{"formula": "Cd2ZrO4", "sg": "Pbam, no. 55", "case": "on the lattice of Ca2ZrO4", "xc": "r²SCAN", "remark": "without LO-TO splitting", "top zone-centre optical mode [cm^-1]": 613}
{"formula": "FePSe", "sg": "Pmn2_1, no. 31", "xc": "r²SCAN", "remark": "without LO-TO splitting", "top zone-centre optical mode [cm^-1]": 409}
{"formula": "Fe6ZnGe", "sg": "P4/mmm", "xc": "PET-OMat-S (machine-learned potential)", "remark": "without LO-TO splitting", "top zone-centre optical mode [cm^-1]": 279}
{"formula": "Rb2SBr4", "sg": "I4/mmm", "xc": "optB88-vdW", "remark": "without LO-TO splitting", "top zone-centre optical mode [cm^-1]": 212}
{"formula": "Zn2Hg4Se5Te", "sg": "P3m1, no. 156", "case": "+3% biaxial strain in the (10-10) plane, other dimensions held", "xc": "r²SCAN", "remark": "without LO-TO splitting", "top zone-centre optical mode [cm^-1]": 198}
{"formula": "Ba2CaCl6", "sg": "P-62m, no. 189", "case": "on the lattice of Ba2SrCl6", "xc": "PBE0-1/3+SOC", "remark": "without LO-TO splitting", "top zone-centre optical mode [cm^-1]": 224}
{"formula": "Pt2B", "sg": "P6_3/mmc, no. 194", "case": "+1.5% biaxial strain in the (0001) plane", "xc": "HSE", "remark": "without LO-TO splitting", "top zone-centre optical mode [cm^-1]": 498}
{"formula": "ScInSSe", "sg": "R3m, no. 160", "xc": "GGA-PBEsol", "remark": "without LO-TO splitting", "top zone-centre optical mode [cm^-1]": 293}